Within r²SCAN, the (20-1) facet of RhCo$_{4}$ (P2$_{1}$/m) is found to have a vacuum work function of 4.73 eV.
The (111) facet of Nb$_{3}$Sb$_{2}$Te$_{5}$ (P4$_{2}$/mnm) was studied in r²SCAN, where its γ$_{surf}$ equals 0.86 J/m2.
NiAs-type ZrTe (P63/mmc) was studied in r2SCAN+D4, where its calculated VBM–CBM gap equals 0.00 eV.
Within r²SCAN, Zn$_{3}$LaSi (I4mm) is found to have a volumetric mass density of 6.44 g/cm^3, a formation energy with respect to competing phases of -4 meV per atom, a cohesive energy E$_{c}$ of 3.11 eV/atom and an electronic density of states at the Fermi level N(E$_{F}$) of 0.27 per eV per atom.
TiTa2Nb2 (C2/m) was studied in r²SCAN, where its ΔE$_{f}$ equals 0.02 eV/atom.
GaMg$_{2}$AgS$_{4}$ (I-42m) was studied in r²SCAN, where its ΔE$_{f}$ equals -1.14 eV/atom.
Ta$_{3}$Zr$_{2}$Si$_{4}$ (P2$_{1}$/c) was studied in r²SCAN, where its modulus of rigidity (G) equals 122 GPa and its modulus of elasticity equals 302 GPa.
Au2ZnAl (P4mm) was studied in r²SCAN, where its B$_{0}$ equals 115 GPa.
Bi$_{3}$Ba$_{2}$KO$_{9}$ (P-3m1) was studied in r²SCAN, where its modulus of rigidity (G) equals 72 GPa and its modulus of elasticity equals 181 GPa.
Within r²SCAN, OsTi$_{15}$S$_{32}$ (Cm) is found to have a maximum atomic magnetic moment μ$_{max}$ of 0.89 μB, a magnetization of 0.00 T and an energy change from FM to the most stable non-FM ordering of -10 meV per magnetic atom.
Interstitial Be in Hf2TiN3 (I4/mmm) was studied in r²SCAN, where its binding energy E$_{b}$ of one inserted Be atom equals -4.65 eV, its ΔV on adding one Be atom equals 8.2 Å3 and its total magnetic moment of the cell with one extra Be atom relative to the pristine cell equals 0.00 μB.
Within r2SCAN+U, scaled to measurement, Ca$_{3}$TeO$_{6}$ (P2$_{1}$/c) is found to have a Mn²⁺ luminescence energy from r2SCAN+U of 2.16 eV.
MoScO$_{4}$ (Pbcn) was studied in r2SCAN+U, where its B$_{0}$ equals 184 GPa.
The (221) facet of ZnCu$_{2}$Pt (P4/mmm) was studied in r²SCAN, where its vacuum work function equals 4.70 eV.
β-Ga$_{2}$O$_{3}$ (C2/m) was studied in r²SCAN, where its calculated VBM–CBM gap equals 3.02 eV. Experiment gives it a band gap of 4.9 eV (bulk).
Within HSE06, PtAcI (P-3m1) is found to have a calculated VBM–CBM gap of 0.94 eV.